Computed values

H-terminated Si(100)-(2×1), one H per dimer atom, etch step F2(g) → 2 F (together on a further Si), with the surface's Si-Si and Si-H parted (the first reaction of F2 near the Si-Si dimer bond of (*Si)2(*SiH)SiF), cell area 1.18 nm² / r2SCAN+rVV10 (remark: other bonds change too) / ZPE correction to the reaction energy (separated reactants → product) 0.07 eV
otherwise H-covered Si(110), reaction SiH2CH3* + H* → SiH2* + CH4(g) (elimination from an adsorbed fragment; the group's CH3 leaves with the other site's H) at two bonded surface atoms (Ge-SiH2CH3 and Ge-H), 1.25 nm² cell / r2SCAN+rVV10 (remark: the path's product lies well above the lowest) / zero-point correction to the reaction energy (to the separated products) 0.01 eV